DFT results

Crystal  System  Method  Remark  log10 of the per-second rate, lowest barrier, for 2 M–H → M–H + hydroxyl at charge 0 and 100 °C  log10 of the per-second rate, lowest barrier, for 2 M–H → M–H + hydroxyl at charge 0 and 250 °C  log10 of the per-second rate, lowest barrier, for 2 M–H → M–H + hydroxyl at charge 0 and 400 °C
O vacancy holding two H in amorphous InGaZnO4 (cooled at 3 K/ps)  site-averaged  HSE06 (relaxed in HSE06) + transition-state theory with r2SCAN prefactors  a learned potential made the glass; not checked against measurements; in r2SCAN it would probably ionise first at some sites  -4.2  0.6  3.4